Computed values

amorphous InGaZnO4 of low density (5.24 g/cm³), O atom (bonded to 1 In and 3 Zn at 1.88 to 2.20 Å), defect-free, quenched sample 3; LAK on r2SCAN geometries (remark: such values missed their lab check; a learned potential made the glass); ¹⁷O quadrupole coupling constant (C_Q): -2.35 MHz
α-Al2O3 (R-3c), Rh on Al's site, net spin 1 μB at charge -1 and 2 μB at charge -2; HISS (remark: such values missed their lab check); E(q = -1, Req of q = -2) − E(q = -1, Req of q = -1): 1.71 eV; Huang–Rhys S of the final charge state -1 after a vertical transition at the geometry of charge state -2: 27; ħΩ (charge -1, -1/-2 configuration coordinate): 56 meV; E(q = -2, Req of q = -1) − E(q = -2, Req of q = -2): 1.77 eV; Huang–Rhys S of the final charge state -2 after a vertical transition at the geometry of charge state -1: 30; ħΩ (charge -2, -1/-2 configuration coordinate): 51 meV
fluorinated monoclinic HfO2(001), with 7.6 bridging F per nm², etch step *HfF2 + *O + HF(g) + H2O(g) → *HfF2-F + *O-H + H2O(g) (HF splitting its H-F bond over HfF2 and O, with H2O as the proton's relay), 1.06 nm^2 surface supercell; ωB97M-V//r2SCAN+rVV10 (remark: not checked against measurements; no saddle was found; the barrier from the intact adsorbed state is unknown; the surface is metastable, as it has a lower form); largest cumulative energy rise from any state to a later one on the reaction and desorption pathway: 0.60 eV
P-substituted CoSi2(111) (Si-terminated, one Si → P, site depth 1.5 Å); rev-vdW-DF2 (remark: this method missed its lab check on pure metals; the thin clean slab is slightly more stable with its upper planes slid); energy change on replacing one silicon atom with phosphorus drawn from gaseous PH3 less 3/2 H2, the removed atom going to solid silicon: -0.27 eV; ΔE_seg (this site minus the equivalent site at 6.1 Å depth): -0.04 eV
aqueous-phase oxidation of Ga(OH)2(H2O)-PH2 (a model cluster for GaP) with H2O2 at the Ga-P bond, stepwise oxidation mechanism, 3 additional explicit waters, etchant concentration 1 mol/L; ωB97M-V/SMD//B3LYP-D4 (remark: this method missed its lab check; the change with temperature is unreliable; probably too high, as this functional overestimates saddles with a long O-O bond; the metal has fewer neighbors than in many solids, so may react far more easily than its film; the metal may hold too few waters; ωB97M-V's barriers on metals are below measured ones); largest free energy barrier at 80 °C measured from the reactants or any preceding minimum: 125.6 kJ mol⁻¹; log10(k_Eyring/s⁻¹) per bond at 80 °C with 1 mol/L etchant: -5.7
yttrium–rhenium neutral-atom pair in isolation, most stable electronic state found, E = 0 for the dissociated atoms; scalar-relativistic LDA (remark: not checked against measurements; lacks spin-orbit coupling, which matters here); energy relative to the separated atoms at R = 1.8 Å: -0.934 eV; energy relative to the separated atoms at R = 2 Å: -3.474 eV; energy relative to the separated atoms at R = 2.2 Å: -4.275 eV
Au single atom + 21.8° 5/7 tilt GB (B-B bonds) in free-standing h-BN monolayer, at the energy maximum along the penetration reaction coordinate; r2SCAN+rVV10; ΔE_def(sheet): 9.74 eV
reaction Ir(MeCp)* + O* → Ir(cyclo[C(CH2)CHCHCHCH])* + OH* on Ir(111); rev-vdW-DF2 (remark: the barrier may be too low, as DFT didn't follow the whole path); TS C···H distance (bond cleavage): 1.70 Å; H–O distance in the transition state, forming bond: 1.05 Å; absolute value of the transition-state imaginary frequency, frozen slab: 77 1/cm; Q_ads^TS (Bader, net): -0.30 e; E_ZPE(TS) − E_ZPE(IS): -0.11 eV
MgHg (Pm-3m); RPBE; unit-cell edge length a: 3.552 Å [lab value: a = 3.449 Å (CsCl type)]
gaseous Si(NHtBu)2, name: bis(tert-butylamido)silicon; binary-encounter-Bethe (BEB) theory on Hartree-Fock orbitals with an ωB97M-V threshold (remark: not checked against measurements); electron collisional ionisation rate coefficient in a Maxwellian plasma with kT_e = 2 eV: 9e-16 m³/s; electron collisional ionisation rate coefficient in a Maxwellian plasma with kT_e = 3 eV: 6.2e-15 m³/s; electron collisional ionisation rate coefficient in a Maxwellian plasma with kT_e = 5 eV: 3.8e-14 m³/s; electron collisional ionisation rate coefficient in a Maxwellian plasma with kT_e = 10 eV: 1.9e-13 m³/s
pristine Pt(111), C atom (in C9H9O3Ru; bonded to 2 H, C and Ru; C-C 1.43 Å, C-Ru 2.18 Å) of the adsorbed product of the step Ru(dmbd)(CO)3 → C9H9O3Ru* + H* (Ru(dmbd)(CO)3 dissociates at a C-H bond of one of the diene's methyls; dmbd = 2,3-dimethylbutadiene), surface coverage 0.94 nm⁻²; r2SCAN ΔSCF on r2SCAN+rVV10 geometries (remark: not checked against measurements; the program warned about the relaxation's electronic state; the product may have lower forms; a charge-transfer final state, so the main line may lie higher); core-level C 1s binding-energy shift (relative to C bonded to 2 H, C and Ru in gaseous Ru(dmbd)(CO)3, after adding the adsorbate-free surface's work function): -0.13 eV; final-state (screening) part of the C 1s shift (relative to C bonded to 2 H, C and Ru in gaseous Ru(dmbd)(CO)3, after adding the adsorbate-free surface's work function): -2.06 eV
Pd3S (palladium sulfide) (Cmcm), crystal structure from r²SCAN, cell edges b, c, a in order of increasing length; r2SCAN with spin–orbit coupling; specific Sharvin conductance, (111) plane: 0.229 ×10¹⁵ S/m²